Computed values

Crystal, System, Theory, Remark, Result
"methylated amorphous SiO2 (a model of SiOCH), with 2.8 Si-CH3 and 1.4 OH per nm²", "reaction O-H* + Ru(EtCp)2 → O-Ru(EtCp)* + EtCpH (Ru(EtCp)2 = bis(ethylcyclopentadienyl)ruthenium), 1.45 nm² cell, gas at 10 Pa", transition-state theory on HSE06-D3(BJ)//r2SCAN+rVV10, "r2SCAN+rVV10 missed its lab check on sticking probabilities; a higher saddle may lie on the way; one patch of a glass that a learned potential made; the product can fall back, so it assumes a further step that takes 1 s; the slab may have a lower form", "log₁₀ of the net reaction rate per surface site (s⁻¹) at 150 °C, side reactions ignored -18.7; log₁₀ of the net reaction rate per surface site (s⁻¹) at 250 °C, side reactions ignored -14.3; log₁₀ of the net reaction rate per surface site (s⁻¹) at 350 °C, side reactions ignored -11.4; log₁₀ of the net reaction rate per surface site (s⁻¹) at 450 °C, side reactions ignored -9.6"
Ru(0001) with O adatoms occupying 25% of the hcp hollow sites in a (2×2) array, "reaction aniline → NHPh* + H* (by N-H scission, with the H going to the surface's O), 1.01 nm² slab cell, gas phase at 10 Pa", transition-state theory on rev-vdW-DF2//r2SCAN+rVV10, "this method missed its lab check on sticking probabilities; the product can fall back, so it assumes a further step that takes 1 s; the saddle may be that of another motion; with estimated vibrations", "log₁₀ of the net reaction rate per surface site (s⁻¹) at 150 °C, side reactions ignored -7.4; log₁₀ of the net reaction rate per surface site (s⁻¹) at 250 °C, side reactions ignored -6.3; log₁₀ of the net reaction rate per surface site (s⁻¹) at 350 °C, side reactions ignored -7.2; log₁₀ of the net reaction rate per surface site (s⁻¹) at 450 °C, side reactions ignored -8.2"
bare W(110), "reaction [CHO2]* + HfCl4 → Cl* + [CHO2]HfCl3* at a full inhibitor layer of HCOOH (bound by HCOOH → CHO2* + ½ H2; 7.4 per nm²), 1.48 nm² cell, gas at 10 Pa", transition-state theory on rev-vdW-DF2//r2SCAN+rVV10, "not checked against measurements; from a constrained structure, not a true saddle; the product can fall back, so it assumes a further step that takes 1 s; with estimated vibrations", "log₁₀ of the net reaction rate per surface site (s⁻¹) at 150 °C, side reactions ignored -23.1; log₁₀ of the net reaction rate per surface site (s⁻¹) at 250 °C, side reactions ignored -19.7; log₁₀ of the net reaction rate per surface site (s⁻¹) at 350 °C, side reactions ignored -18.7"
amorphous Si3N4 with 4.3 NH2 and 4.3 NH per nm², "reaction N-H* + Hf(OiPr)4 → N-Hf(OiPr)3* + iPrOH (Hf(OiPr)4 = tetraisopropoxohafnium) at a full inhibitor layer of acetic acid (bound by AcOH + NH2* → C2H3O2* + NH3; 4.3 per nm²), less one molecule per cell,, 1.16 nm² cell, gas at 10 Pa", transition-state theory on ωB97M-V//r2SCAN+rVV10, not checked against measurements; crowded by its periodic images; its edge-sharing tetrahedra may be unusually reactive; one patch of a glass that a learned potential made; the slab has a lower form; with estimated vibrations, "log₁₀ of the net reaction rate per surface site (s⁻¹) at 150 °C, side reactions ignored -0.7; log₁₀ of the net reaction rate per surface site (s⁻¹) at 250 °C, side reactions ignored -1.8; log₁₀ of the net reaction rate per surface site (s⁻¹) at 350 °C, side reactions ignored -2.5"
amorphous Al2O3 with 7.2 OH/nm², "reaction C6H5S* + H2 → PhSH + H* at a full inhibitor layer of benzenethiol (bound by PhSH + OH* → C6H5S* + H2O; 2.7 per nm²), 1.11 nm² slab cell, gas phase at 10 Pa", transition-state theory on HSE06-D3(BJ)//r2SCAN+rVV10, r2SCAN+rVV10 missed its lab check on layers' densities and losses; a higher saddle may lie on the way; includes a surface proton's move; one patch of a glass that a learned potential made; other bonds change too; the loss may only thin the layer; the reference surface relaxed to a lower form; the slab has a lower form, "log₁₀ of the net reaction rate per surface site (s⁻¹) at 150 °C, side reactions ignored -15.1; log₁₀ of the net reaction rate per surface site (s⁻¹) at 250 °C, side reactions ignored -10.8; log₁₀ of the net reaction rate per surface site (s⁻¹) at 350 °C, side reactions ignored -8.1; log₁₀ of the net reaction rate per surface site (s⁻¹) at 450 °C, side reactions ignored -6.5"